MnO6Pb2Zn in #146 / HSE06 hybrid DFT / calculated smallest direct band-gap energy Eg,dir: 0.24 eV / D_calc: 8.34 g cm⁻³ / formation energy with respect to competing phases: 161 meV/atom
Br6Cu2K3 in #139 / r2SCAN meta-GGA / formation energy: -1.26 eV per atom